Calculated properties

When tetragonal LaRuRhAs2 (I-4m2, No. 119) is calculated with HSE, the lowest zone-centre optic mode frequency (negative when imaginary) is 86.81 cm^-1.

We ran HISS on T′-phase La2CuO4 (ε_biax = +3% in the (110) plane) and found that its lowest zone-centre optic mode frequency (negative when imaginary) is 104.3 cm^-1.

We ran PET-OMat-S (machine-learned potential) on AgAlTe2 (Pmn21) (+1.6% biaxial strain in the (100) plane) and found that its lowest zone-centre optic mode frequency (negative when imaginary) is 25.56 cm^-1.

When cubic ZrFeRhGa (F-43m, No. 216) (under 6 GPa) is calculated with HSE, the lowest zone-centre optic mode frequency (negative when imaginary) is 205.1 cm^-1.

When NbCo2Cu (P4/mmm) is calculated with HSE (remark: doubtful: a missing or small moment may come from starting with too little spin, or none), the lowest zone-centre optic mode frequency (negative when imaginary) is 143.7 cm^-1.

When trigonal Ga3AlAs2Sb2 (P3m1, No. 156) (-3% (11-20) biaxial strain, out-of-plane dimension fixed) is calculated with GGA-PBEsol, the lowest zone-centre optic mode frequency (negative when imaginary) is 28.58 cm^-1.

We ran r²SCAN on rhombohedral LuAuSSe (R-3m, No. 166) (fixed LuAgSSe cell) and found that its lowest zone-centre optic mode frequency (negative when imaginary) is -81.93 cm^-1, its one-third of the trace of the high-frequency dielectric tensor is 9.430 and its orientationally averaged refractive index in the long-wavelength limit is 3.071.

We ran PET-OMat-S (machine-learned potential) on monoclinic CrW2CN2 (C2, No. 5) (under 5 GPa) and found that its lowest zone-centre optic mode frequency (negative when imaginary) is 216.8 cm^-1.

We ran r²SCAN+rVV10 on WMoTe4 (R3m) and found that its lowest zone-centre optic mode frequency (negative when imaginary) is 20.18 cm^-1.

When orthorhombic HgZn4Se4Te (Imm2, No. 44) is calculated with r²SCAN, the lowest zone-centre optic mode frequency (negative when imaginary) is 19.37 cm^-1, the average lattice thermal conductivity at room temperature is 2.094 W/mK and the average lattice thermal conductivity of the isotopically pure crystal at room temperature is 2.152 W/mK.

We ran GGA-PBEsol on tetragonal Sc2ZnIn (P4/mmm, No. 123) (+2.25% shear, axes [100] and [001]) and found that its lowest zone-centre optic mode frequency (negative when imaginary) is 112.1 cm^-1.

When rhombohedral Sc2GaC (R3m, No. 160) is calculated with HSE, the lowest zone-centre optic mode frequency (negative when imaginary) is 89.69 cm^-1.

We ran PET-MAD-S 1.6 (machine-learned potential) on monoclinic Mg2La2Li2Si3Ge (C2, No. 5) and found that its lowest zone-centre optic mode frequency (negative when imaginary) is 76.42 cm^-1.

We ran r²SCAN on orthorhombic Ca4TeSeF4 (Cmmm, No. 65) (ε_biax = +3% in the (001) plane) and found that its lowest zone-centre optic mode frequency (negative when imaginary) is 49.09 cm^-1.

When trigonal BaMgCu2P2 (P-3m1, No. 164) (+1% (11-20) biaxial strain, out-of-plane dimension fixed) is calculated with GGA-PBEsol, the lowest zone-centre optic mode frequency (negative when imaginary) is 78.58 cm^-1.

We ran HSE on Al2TaC3 (P-3m1) (-2% biaxial strain in the (10-10) plane) and found that its lowest zone-centre optic mode frequency (negative when imaginary) is 71.07 cm^-1.